Simulation summary

With PBEsol, we obtain for the (100) facet of orthorhombic HfTiN (Pmn21) (4.7 Å film) a density of states within about 0.2 eV of the Fermi energy of 1.002 states/eV per atom.

With PBE, we obtain for the (010) surface of TaTiO4 (Cmmm) (10.2 Å film) a density of states within about 0.2 eV of the Fermi energy of 0.431 states/eV per atom, an electron spin polarization in an energy window around E_F of 77.96 % and a largest atomic spin magnetic moment of 0.436 μB.

Calculations on a (0001) film of Zr3Al (about 10 Å thick, with Nb for the outermost Zr) with PBEsol yield a density of states within about 0.2 eV of the Fermi energy of 1.124 states/eV per atom.

With PBEsol, we obtain for a thin film exposing the (010) face of TaNb3Ru4 (about 12 Å thick (on the ordered crystal's own axes)) a density of states within about 0.2 eV of the Fermi energy of 0.872 states/eV per atom.

Calculations on orthorhombic TiTaNbC3 (Imm2) with PBE yield a density of states within about 0.2 eV of the Fermi energy of 0.316 states/eV per atom.

With optB88-vdW, we obtain for alpha-Ti (P63/mmc) a density of states within about 0.2 eV of the Fermi energy of 1.031 states/eV per atom and a Fermi-surface average of v_F of 2.639 10⁵ m/s.

Calculations on the (100) facet of orthorhombic ZrTiN (Pmn21) (7.9 Å film) with r2SCAN yield a density of states within about 0.2 eV of the Fermi energy of 0.758 states/eV per atom.

Calculations on rocksalt ScBi (Fm-3m) with revPBE yield a density of states within about 0.2 eV of the Fermi energy of 0.192 states/eV per atom and a Fermi-surface average of v_F of 6.468 10⁵ m/s.

With PBE, we obtain for the (110) facet of cubic LiPd2Cu (Fm-3m) (4.2 Å film) (remark: doubtful) a density of states within about 0.2 eV of the Fermi energy of 0.601 states/eV per atom.

With WC, we obtain for IrTe2 (C2/m) a density of states within about 0.2 eV of the Fermi energy of 0.196 states/eV per atom.

With r2SCAN, we obtain for NbP (P-6m2) a density of states within about 0.2 eV of the Fermi energy of 0.207 states/eV per atom and a Fermi-surface average of v_F of 3.459 10⁵ m/s.

Calculations on the (100) facet of tetragonal CaPd2As2 (I4/mmm) (6.4 Å film) with LDA yield a density of states within about 0.2 eV of the Fermi energy of 0.402 states/eV per atom.